Computed values

* AlSc3O6 (Cmc21): DD-r2SCANH calculated bandgap energy 7.01 eV
* Bi4Ca3 (Fdd2): r2SCAN, with independent particles thin-film extinction coefficient (k) at λ = 248 nm 2.17, index of refraction of the film at 248 nm 1.59
* AgCd2GaTe4 (I-42m), temperature: 900, bands: hse06, carriers: holes, doping: 19: phonons at Γ and the response to a field (r2SCAN+rVV10) ε_s (AMSET input) 11.2, effective polar optical phonon energy ħω_po 20 meV
* PtNdGe (I41md): r2SCAN formation energy from the elements -1.17 eV per atom
* ordered Mg0.25Cd0.25Zn0.5Te (I-42m), carriers: electrons: PBEsol, with HSE06's band energies percentage of n-type resistivity due to acoustic-phonon scattering, rounded to the nearest 5% 0.00 %, electron density-of-states effective mass (HSE06) 0.14 m_0
* In2Bi4Se9 (P-3c1): perturbation theory (r2SCAN) AMSET input high-frequency relative permittivity 13.8
* Li7TaO6 (R3): r2SCAN lattice contribution to the thermal conductivity at 300 K, maximized over direction (Boltzmann equation, r2SCAN functional) 4.65 W/(m K)
* Zn5Cu2Ru (I4/mmm): r2SCAN, from the optical spectrum conduction-electron plasma energy 5.21 eV
* Na2Zn2O3 (P43212): r2SCAN magnetic moment 0.00 Bohr magnetons per atom
* (001)-oriented GaBa3Ge3 surface (Imm2): r2SCAN E_surf 0.30 J m⁻²
* (112)-oriented Ni2Th4C5 surface (Pmmm), non-spin-polarized: r2SCAN vacuum work function 2.67 eV
* ZnIn2SnP4 (I-4): evGW0 calculated bandgap energy 1.59 eV